Simulation summary

Calculations on Al2Ga3InP6 (space group C2) with BEEF-vdW yield an electron effective mass m* of 0.20 m₀. With LDA, we obtain for a neutral In-on-P antisite defect (site 1 of 3) in Al2In4P3As3 (space group P3m1) (48-atom cell) a highest spin moment of any atom of 0.000 μB. Calculations on rock-salt lead polonide with r2SCAN yield a unit cell dimension a of 6.667 angstrom. In experiments on it, a = 6.59 Å (NaCl type, 298 K). With HSE06, we obtain for Pd replacing Ir (site 1 of 3) in Ir4ScLa2Sb3 (space group C222) (1 in 12) a density of states N(E) averaged over approximately EF ± 0.4 eV of 0.415 states/eV per atom. With r2SCAN, we obtain for the (010) facet of CuIrSrO5 (space group C2/c) (9.4 Å film) an E_surf of 1.1 J m⁻². With PBEsol+DMFT, we obtain for TaCoBaO5 (space group C2/c) a highest long-lived on-site d-electron moment in the paramagnetic (PM) phase of 3.692 μB and a max. d-shell μ_inst of 3.729 μB. Calculations on the (110) surface of Rh5AgIn4 (space group P4/mmm) (9.0 Å film) with PBEsol yield a density of states N(E) averaged over approximately EF ± 0.2 eV of 0.760 states/eV per atom. Calculations on Pt3Ba2 (space group Cmce) with AM05 (remark: doubtful: it includes the strain energy of another functional's geometry) yield a ΔEf of -0.7 eV per atom. Calculations on Ga replacing Pt in CsHPtF6 (space group C2) (1 in 4) with r²SCAN+rVV10 yield a total spin magnetic moment of the cell of 1 μB and a highest spin moment of any atom of 0.188 μB. With PET-MAD-S 1.6 (machine-learned potential), we obtain for a neutral Ca-on-Au antisite defect (site 1 of 3) in CuAu5Ca6 (space group Cmmm) (36-atom cell, from the pure elements) an energy of formation of 2.2 eV. With PBEsol, we obtain for a neutral Cd-site vacancy in CdKCO3F (space group P-6c2) (42-atom cell, from the pure elements) (remark: doubtful) an energy of formation of 5.0 eV. Calculations on a neutral In-on-Pd antisite defect in In6Pd (space group P4/mmm) (28-atom cell, Pd-rich) with PBEsol (remark: doubtful) yield an energy of formation of 1.6 eV. Calculations on the (010) facet of Bi2Ba2O2Te3 (space group C2/m) (6.5 Å film) with r2SCAN yield an E_surf of 0.6 J m⁻². With SevenNet-l3i5 (machine-learned potential), we obtain for NiRhPd3 (space group Cm) a VRH shear modulus G of 56.18 GPa, a modulus of elasticity (Hill average) of 154.2 GPa, a highest Γ-point phonon frequency of the simulation cell of 201.4 cm⁻¹, an E_mix (ref. Rh4Ni and Pd4Ni, both I4/m) of 38.43 meV per atom, a VRH Poisson's ratio of 0.372 and an isotropic aggregate VP of 4.990 km s⁻¹. Calculations on the (101) facet of Zn4Cu5Ag (space group P4/mmm) (8.6 Å film) with PBEsol yield an E_surf of 1.6 J m⁻². With r2SCAN, we obtain for a neutral S-site vacancy (site 4 of 6) in ordered Hg0.5Zn0.5S (space group Pm) (24-atom cell) a mean outward relaxation of the nearest neighbours around the defect of -0.162 angstrom and a greatest distance moved by any host atom of 1.495 angstrom. Calculations on AlAg3La (space group I4mm) with HSE06 (remark: doubtful: it includes the strain energy of another functional's geometry) yield a ΔEf of -0.2 eV per atom. Calculations on TlCuF3 (space group I4/mcm) with PBEsol yield a density of states N(E) averaged over approximately EF ± 0.2 eV of 0.263 states/eV per atom, a stiffness matrix element C11 of 60.56 GPa, a stiffness matrix element C12 of 13.39 GPa, a stiffness matrix element C13 of 52.21 GPa, a stiffness matrix element C33 of 137.0 GPa and a stiffness matrix element C44 of 25.90 GPa. Calculations on the (111) facet of vacancy-ordered double perovskite cesium hexabromostannate (12.5 Å film) with r²SCAN+D3(BJ) yield an electron affinity χ of 4.5 eV. With PET-OMat-S (machine-learned potential), we obtain for Pd6AuIn8 (space group R-3) a V/N of 21 Å^3/atom. With MACE-MPA-0 (machine-learned potential), we obtain for LuY2La2P5 (space group C2/m) a bulk modulus B of 80 GPa. Calculations on the (100) surface of CsNaHgTe2 (space group I-4m2) (11.9 Å film) with HSE06 yield an E_surf of 0.2 J m⁻². With HSE06, we obtain for a neutral P-on-In antisite (site 4 of 4) in In4Al3P4As3 (space group P1) (28-atom cell) a calculated largest eigenvalue gap in the neighborhood of the Fermi level of 0.574 eV and a calculated energy gap between occupied and unoccupied states of 0.574 eV. With SevenNet-0 (machine-learned potential), we obtain for a neutral Pt-site vacancy in lithium hexafluoroplatinate(IV) (Li2PtF6) (space group P42/mnm) (36-atom cell, from the pure elements) (remark: doubtful: the cell, or its vacuum, may be too small for this result) an energy of formation of 9.2 eV.